{"formula": "ordered Hf0.5Zr0.5O2", "sg": "Pc", "case": "Y_Hf center, polar orthorhombic phase, Hf and Zr in alternate (001) planes, charge 0, spin 1/2, about C1 symmetry, nucleus: O with 1 Hf at 2.02 Å, 1 Zr at 2.14 Å and 1 Y at 2.43 Å, 2.36 Å from the atom with the most spin", "xc": "r²SCAN on HSE06 geometries", "remark": "a lower, rearranged state exists; the defect's images may have set the spin's place; in a test radical the isotropic part was over 25% off the all-electron value", "isotropic hyperfine interaction with the oxygen-17 nucleus [MHz]": -51.7, "axial component of the ¹⁷O hyperfine tensor, (A∥ − A_iso)/2 [MHz]": -52.1}
{"formula": "corundum (Al2O3)", "case": "Cl_O-O_i complex, charge 0, spin 1/2, about C1 symmetry, nucleus: O with 4 Al at 1.82 to 2.02 Å, 3.95 Å from the atom with the most spin", "xc": "PBEsol on HSE06 geometries", "remark": "this charge is never the stable one", "isotropic hyperfine interaction with the oxygen-17 nucleus [MHz]": -28.3, "axial component of the ¹⁷O hyperfine tensor, (A∥ − A_iso)/2 [MHz]": -7.52, "¹⁷O quadrupolar coupling constant CQ [MHz]": 1.96, "net spin within the atom's Voronoi cell [electrons]": 0.044}
{"formula": "monoclinic HfO2", "sg": "P21/c", "case": "F_O-Nb_Hf complex, charge +1, spin 1/2, on the O site with 3 Hf at a mean 2.08 Å, about C1 symmetry, nucleus: O with 1 Nb at 2.08 Å and 3 Hf at 2.17 to 2.28 Å, 2.08 Å from the atom with the most spin", "xc": "r²SCAN on HSE06 geometries", "remark": "in a test radical the isotropic part was over 25% off the all-electron value", "isotropic hyperfine interaction with the oxygen-17 nucleus [MHz]": -1.76, "axial component of the ¹⁷O hyperfine tensor, (A∥ − A_iso)/2 [MHz]": -4.01}
{"formula": "MgO", "sg": "Fm-3m", "case": "Ti on Mg's site next to interstitial H, charge -1, spin 1, about C3v symmetry, nucleus: O with 6 Mg at 2.07 to 2.13 Å, 4.72 Å from the atom with the most spin, mean of 6 alike", "xc": "r²SCAN on HSE06 geometries", "remark": "in a test radical the isotropic part was over 25% off the all-electron value", "isotropic hyperfine interaction with the oxygen-17 nucleus [MHz]": -0.39, "axial component of the ¹⁷O hyperfine tensor, (A∥ − A_iso)/2 [MHz]": -0.12}
{"formula": "m-O2Zr", "case": "C_O-Ta_Zr complex, charge 0, spin 1/2, on the O site with 4 Zr at a mean 2.21 Å, about C1 symmetry, nucleus: O with 3 Zr at 2.05 to 2.18 Å, 2.95 Å from the atom with the most spin", "xc": "DD-PBE0 on HSE06 geometries", "remark": "this charge is never the stable one", "isotropic hyperfine interaction with the oxygen-17 nucleus [MHz]": -6.65, "axial component of the ¹⁷O hyperfine tensor, (A∥ − A_iso)/2 [MHz]": -3.57, "¹⁷O quadrupolar coupling constant CQ [MHz]": -0.61, "net spin within the atom's Voronoi cell [electrons]": 0.024}
{"formula": "tetragonal rutile O2Sn", "case": "Cu_Sn center, charge 0, spin 3/2, about C2v symmetry, nucleus: O with 1 Cu at 1.92 Å and 2 Sn at 2.05 Å, 1.92 Å from the atom with the most spin", "xc": "DD-PBE0 on HSE06 geometries", "remark": "the ground state is unsure", "isotropic hyperfine interaction with the oxygen-17 nucleus [MHz]": -27.1, "axial component of the ¹⁷O hyperfine tensor, (A∥ − A_iso)/2 [MHz]": -9.33, "¹⁷O quadrupolar coupling constant CQ [MHz]": 7.85, "net spin within the atom's Voronoi cell [electrons]": 0.163}
{"formula": "C-type O3Y2", "case": "Si_Y-V_O complex, charge 0, spin 1/2, on the Y site with 6 O at a mean 2.28 Å, about C1 symmetry, nucleus: O with 3 Y at 2.17 to 2.20 Å, 3.36 Å from the atom with the most spin", "xc": "HSE06", "remark": "this charge is never the stable one", "isotropic hyperfine interaction with the oxygen-17 nucleus [MHz]": -6.57, "axial component of the ¹⁷O hyperfine tensor, (A∥ − A_iso)/2 [MHz]": -1.60, "¹⁷O quadrupolar coupling constant CQ [MHz]": 0.62, "nuclear quadrupole coupling asymmetry η": 0.59, "net spin within the atom's Voronoi cell [electrons]": 0.022, "l = 0 projected spin population in the atom's PAW sphere [electrons]": 0.001}
{"formula": "beta-Ga2O3", "sg": "C2/m", "case": "Zr on Ga's site next to interstitial O, charge 0, spin 1/2, on the Ga site with 6 O at a mean 2.00 Å, about C1 symmetry, nucleus: O with 3 Ga at 1.81 to 1.97 Å, 4.41 Å from the atom with the most spin", "xc": "HSE06", "remark": "this charge is never the stable one", "isotropic hyperfine interaction with the oxygen-17 nucleus [MHz]": -13.5, "axial component of the ¹⁷O hyperfine tensor, (A∥ − A_iso)/2 [MHz]": -4.31, "¹⁷O quadrupolar coupling constant CQ [MHz]": 6.53, "nuclear quadrupole coupling asymmetry η": 0.19, "net spin within the atom's Voronoi cell [electrons]": 0.023, "l = 0 projected spin population in the atom's PAW sphere [electrons]": 0.002}
{"formula": "rutile GeO2", "sg": "P42/mnm", "case": "Au_Ge center, charge -1, spin 1, about D2h symmetry, nucleus: O with 2 Ge at 1.82 to 1.84 Å and 1 Au at 2.08 Å, 2.08 Å from the atom with the most spin, mean of 4 alike", "xc": "PBEsol on HSE06 geometries", "isotropic hyperfine interaction with the oxygen-17 nucleus [MHz]": -40.5, "axial component of the ¹⁷O hyperfine tensor, (A∥ − A_iso)/2 [MHz]": -13.0, "¹⁷O quadrupolar coupling constant CQ [MHz]": 8.23, "net spin within the atom's Voronoi cell [electrons]": 0.154}
{"formula": "low quartz (O2Si)", "case": "Al_Si-Na_i complex, charge -1, spin 1/2, about C1 symmetry, nucleus: O with 2 Si at 1.59 to 1.78 Å and 1 Na at 2.39 Å, 1.78 Å from the atom with the most spin", "xc": "r²SCAN on HSE06 geometries", "remark": "this charge is never the stable one; in a test radical the isotropic part was over 25% off the all-electron value", "isotropic hyperfine interaction with the oxygen-17 nucleus [MHz]": -134, "axial component of the ¹⁷O hyperfine tensor, (A∥ − A_iso)/2 [MHz]": -17.8}
{"formula": "wurtzite GaN", "sg": "P63mc", "case": "O on N's site next to a vacancy of N, charge +1, spin 1/2, about Cs symmetry, nucleus: O with 4 Ga at 1.97 to 2.10 Å, part of the defect, 2.1 Å from the atom with the most spin", "xc": "r²SCAN on HSE06 geometries", "remark": "in a test radical the isotropic part was over 25% off the all-electron value", "isotropic hyperfine interaction with the oxygen-17 nucleus [MHz]": -105, "axial component of the ¹⁷O hyperfine tensor, (A∥ − A_iso)/2 [MHz]": -8.69}
{"formula": "A-type La2O3", "case": "Ge_La center, charge -2, spin 1/2, about C1 symmetry, nucleus: O with 1 Ge at 1.94 Å and 3 La at 2.37 to 2.55 Å, 1.94 Å from the atom with the most spin", "xc": "r²SCAN on HSE06 geometries", "remark": "this charge is never the stable one; in a test radical the isotropic part was over 25% off the all-electron value", "isotropic hyperfine interaction with the oxygen-17 nucleus [MHz]": -13.7, "axial component of the ¹⁷O hyperfine tensor, (A∥ − A_iso)/2 [MHz]": -10.1}